Q: What does r²SCAN give for rhombohedral Y2SnSe4 [R-3m, No. 166]?
A: The net moment is 0.00 μB/atom.

Q: What does r²SCAN give for monoclinic Bi2O3 (bismuth sesquioxide) [Pc, No. 7]?
A: The net moment is 0.00 μB/atom.

Task: estimate the r²SCAN result for ThZr3Pt4 [Cm].
Answer: net moment 0.00 μB/atom

Task: estimate the r²SCAN result for triclinic Na4MoSe5 [P-1, No. 2].
Answer: net moment 0.00 μB/atom

Task: estimate the r2SCAN+U result for triclinic Li7Mn9Rh7O32 [P1, No. 1] (remark: the magnetic order is undecided).
Answer: net moment 0.38 μB/atom

Task: estimate the r²SCAN result for trigonal Co2Ga2Al [P-3m1, No. 164] (remark: the magnetic order is undecided).
Answer: net moment 0.23 μB/atom

Q: What does r²SCAN give for Lu5B9O21 [P2/c]?
A: The net moment is 0.00 μB/atom.

Q: What does r2SCAN+rVV10 give for MoO3(SeO2)(NO2) [I4cm] (remark: the magnetic order is undecided)?
A: The net moment is 0.09 μB/atom.

Task: estimate the r²SCAN result for triclinic SrNbO2 [P-1, No. 2].
Answer: net moment 0.02 μB/atom

Task: estimate the r2SCAN+U result for Mn2Fe2OsF15 [C2/c].
Answer: net moment 0.00 μB/atom

Q: What does r2SCAN+rVV10 give for monoclinic BiMo2O6 [C2/c, No. 15]?
A: The net moment is 0.00 μB/atom.

Task: estimate the r2SCAN+rVV10 result for tetragonal AgNiPS4 [P4_2/mbc, No. 135].
Answer: net moment 0.00 μB/atom

Task: estimate the r²SCAN result for tetragonal Al9P [P4/m, No. 83].
Answer: net moment 0.00 μB/atom

Q: What does r²SCAN give for HfIrSi [Pnma]?
A: The net moment is 0.00 μB/atom.

Q: What does r²SCAN give for MnBe4Al [P-6m2]?
A: The net moment is 0.00 μB/atom.

Q: What does r2SCAN+rVV10 give for monoclinic Zn2TiTe4 [Pm, No. 6]?
A: The net moment is 0.00 μB/atom.